| Compound | Symmetry | Method | Direct-transition absorption onset at α = 1 × 10⁴ cm⁻¹ [eV] | Calculated absorption onset relative to the band gap [eV] | Direct-transition absorption onset at α = 10 × 10⁴ cm⁻¹ [eV] | 589 nm absorption coefficient due to k-conserving transitions [per μm] | Ideal solar cell efficiency for a 0.5 μm thick absorber with direct absorption only [%] |
|---|---|---|---|---|---|---|---|
| Rb4H2S | I41/amd | r2SCAN+rVV10 shifted to the HSE06 gap | 3.98 | 0.01 | 4.01 | 0.00 | 0.0 |
| MgCdS2 | P-4m2 | r2SCAN shifted to the HSE06 gap | 3.03 | 0.03 | 3.76 | 0.00 | 4.1 |
| AgSnBr3 | P21/m | r2SCAN+rVV10 shifted to the HSE06 gap | 3.53 | 0.45 | 3.74 | 0.00 | 1.1 |
| C10H18O6 | P21/c | r2SCAN+rVV10 shifted to the HSE06 gap | 7.59 | 0.16 | 8.24 | 0.00 | 0.0 |